First-principles data

## Ni$_{3}$IrCo$_{2}$GeSi$_{5}$ (space group Pmm2, orthorhombic)
LDA results
remark: doubtful: it includes the strain energy of another functional's geometry
ΔE$_{f}$: -0.45 eV atom⁻¹

## ZrYP$_{2}$ (space group R-3m, rhombohedral)
rMS-RPBEl results
remark: doubtful: it includes the strain energy of another functional's geometry
ΔE$_{f}$: -1.54 eV atom⁻¹